Simulation summary

r2SCAN run on N vacancy close to the Si3N4/Al0.25Ga0.75N interface for the two polar orientations of Al0.25Ga0.75N, 3.9 Å into the Al0.25Ga0.75N from interface 1, the metal face, (0001), of Al0.25Ga0.75N against Si3N4 (remark: one site in one model; the same calculation in HSE06 missed its lab check) finished: transition level above valence band of Al0.25Ga0.75N (+3/+1) = 0.08 eV, transition level above valence band of Al0.25Ga0.75N (+1/0) = 2.35 eV, transition level above valence band of Al0.25Ga0.75N (0/-1) = 2.69 eV
r2SCAN run on interstitial O near the interface of SiO2 on the polar faces of Al0.25Ga0.75N, 0.4 Å into the amorphous SiO2 from interface 2, the N face, (000-1), of Al0.25Ga0.75N against SiO2, bonded to 1 N + 1 Si at charge +1, bonded to 1 Al + 1 Ga + 1 Si at charge -2 (remark: one site in one model; a metastable level in HSE06; the same calculation in HSE06 missed its lab check) finished: transition level above valence band of Al0.25Ga0.75N (0/-1) = 2.75 eV
TASK run on V_N + H near the Al2O3/Al0.25Ga0.75N(0001) interface, 1.5 Å into the Al0.25Ga0.75N from interface 1, the Ga face, (0001), of Al0.25Ga0.75N against Al2O3 (remark: one site in one model; a metastable level in HSE06; the passivant doesn't stay bonded at the defect; includes a wider rearrangement of the stack; its depth differs with its charge; the same calculation in HSE06 missed its lab check) finished: transition level above valence band of Al0.25Ga0.75N (+4/+3) = 2.55 eV, transition level above valence band of Al0.25Ga0.75N (+3/+2) = 0.95 eV, transition level above valence band of Al0.25Ga0.75N (+2/+1) = 2.40 eV